amorphous HfO2 with 6.7 OH per nm², reaction C6H11O* + H2O → C6H12O + OH* at a full inhibitor layer of 3-hexyne (bound by hexyne + H* → C6H11*; 2.5 per nm²), 1.19 nm² cell
functional: r2SCAN+rVV10
remark: one patch of a glass that a learned potential made
newly formed O-Hf bond length in the product: 2.00 angstrom